First-principles data

formula & case & functional & mean length of the Sn atom's bonds to the host (in the ninth atomic layer) [Å] \\
\hline
clean strained Si(001)-(2×1), ε$_∥$ = +1.5% & neutral Sn atom on Si's site, 2.44 nm² cell & r2SCAN+rVV10 & 2.54 \\